First-principles data

lanthanum silver tantalum oxide (LaAgTa<sub>2</sub>O<sub>7</sub>) in I-4m2 / r2SCAN + spin-orbit coupling / spin splitting of the valence band 50 meV / spin-splitting coefficient α<sub>VB</sub> 0.22 eV Å / conduction-band spin splitting 0.00 meV